{"compound": "Bi diffusion in fcc Rh (bulk)", "method": "RPBE", "remark": "the same calculation in r2SCAN missed its lab check", "excess energy of Bi on a substitutional site over the most favorable Bi configuration there [eV]": 0.00, "energy of the Bi_Rh–v_Rh pair above the most favourable Bi configuration there [eV]": 1.11}